- Ta$_2$Se$_5$ [Pmmn, no. 59], -1% (001) biaxial strain: DD-r2SCANH calculated minimum direct energy gap 1.676 eV
- Ti$_2$N$_2$BrI [Pmm2, no. 25], in the Hf$_2$N$_2$BrI lattice: HSE06+D3(BJ) calculated minimum direct energy gap 0.802 eV